First-principles data

At the MACE-MPA-0+D3(BJ) (machine-learned potential) level, LiInO2 [R-3m] shows an elastic constant C44 of 40.17 GPa, a Poisson's ratio (Hill average) of 0.286, a longitudinal speed of sound in a polycrystal of 5.430 km/s, a transverse speed of sound in a polycrystal of 2.971 km/s and an elastic Debye temperature of 444.7 K.
According to PET-OMAD-S (machine-learned potential), HfV2In4 [I4/mmm] (remark: doubtful: the cell is unstable against strain in DFT) has an elastic constant C44 of 49.97 GPa and a Poisson's ratio (Hill average) of 0.318.